First-principles data

YZnGa2 [#123], Lu substitutional on Y (Lu_{Y}), 1 in 8
functional: PBEsol
substitution energy E_sub: 0.1 eV

CaCo2Ga3 [#63], Ge substitutional on Ga (Ge_{Ga}) (9-fold site), 1 in 12
functional: PBEsol
substitution energy E_sub: 0.0 eV

Hf2Pt2Se3Te5 [P1], Fe substituting for Pt (site 2 of 2), 1 in 4
functional: SevenNet-l3i5 (machine-learned potential)
remark: doubtful: it includes the strain energy of another functional's geometry
substitution energy E_sub: 0.6 eV

Ca3Sn2O7 [Cmc21], N substituting for O (next to 2 Ca and 2 Sn), 1 in 14
functional: optB88-vdW
remark: doubtful: it includes the strain energy of another functional's geometry
substitution energy E_sub: 4.7 eV